Task: estimate the PET-OMat-S (machine-learned potential) result for the (11-20) surface of Hf2WTiC4 (R3m) (6.3 Å film).
Answer: surface energy σ 2.98 J/m²

Task: estimate the r2SCAN+rVV10+SOC result for Si incorporated on the Al sublattice (SiAl) in AgAl4 (No. 12) (substituted fraction x = 1/24).
Answer: density of electronic states g(E) within roughly 0.4 eV on either side of the Fermi level 0.341 states/eV per atom

Task: estimate the optPBE-vdW result for Sb incorporated on the Cd sublattice (SbCd) in CdHg2Se3 (No. 9) (doped with 16.7% antimony).
Answer: calculated energy gap between occupied and unoccupied states 0.000 eV

Q: What does PET-OMat-S (machine-learned potential) give for Pb incorporated on the Si sublattice (PbSi) in Nb5Cu4Si4 (No. 87) (substituted fraction x = 1/12)?
A: The energy of substitution is 3.41 eV.

Task: estimate the PBEsol+U+SOC result for a 2D slab of CrAlSe3 (No. 11) (1 monolayer).
Answer: conduction band minimum below the vacuum level 4.88 eV

Task: estimate the vdW-DF3-opt1 result for TiNb4C4(001) (No. 87) (slab thickness = 8.9 Å) (remark: doubtful).
Answer: density of electronic states g(E) within roughly 0.2 eV on either side of the Fermi level 0.356 states/eV per atom

Task: estimate the PET-OMat-S (machine-learned potential) result for LaAuAsH (P3m1) (remark: without LO-TO splitting).
Answer: highest Γ-point phonon frequency 1274 1/cm

Q: What does DFT-PBEsol give for Ru3Co2Ni2(10-11) (No. 166) (slab thickness = 8.9 Å)?
A: The surface energy σ is 2.90 J/m².

Task: estimate the PET-OMat-S (machine-learned potential) result for NiAu4Zn3 (No. 123).
Answer: formation enthalpy -0.16 eV atom⁻¹

Q: What does DFT-PBEsol give for VMn2Ga(110) (No. 225) (slab thickness = 6.1 Å) (remark: doubtful)?
A: The surface energy σ is 2.52 J/m².

Task: estimate the MS-B86bl result for the (110) surface of Rb2AgRhCl6 (Fm-3m) (10.5 Å film).
Answer: VBM depth below vacuum 5.98 eV

Q: What does DFT (LDA) give for LiMgN (No. 216)?
A: The formation enthalpy is -0.92 eV atom⁻¹.

Task: estimate the DFT-r2SCAN result for Ba2Pd6CuP(11-20) (No. 166) (slab thickness = 10.2 Å).
Answer: density of electronic states g(E) within roughly 0.2 eV on either side of the Fermi level 0.396 states/eV per atom

Q: What does HSE06+D3 give for HfZrS2Se2 (No. 11)?
A: The V/N is 24.6 Å³ per atom.

Task: estimate the DFT-PBEsol result for Zn incorporated on the Co sublattice (ZnCo) in MgIrCoAl (No. 216) (substituted fraction x = 1/8).
Answer: density of electronic states g(E) within roughly 0.4 eV on either side of the Fermi level 0.588 states/eV per atom, spin polarisation of the electronic states near the Fermi level -6.30 %, total spin moment ms of the cell 0.450 Bohr magnetons and highest spin moment of any atom 0.466 Bohr magnetons

Task: estimate the DFT-r2SCAN result for a neutral Te vacancy in Hg4ZnSeTe4 (I-4) (30-atom cell) (remark: doubtful: the result may have an error that comes from the set-up or the analysis).
Answer: average outward displacement of the defect's nearest neighbors -0.255 Å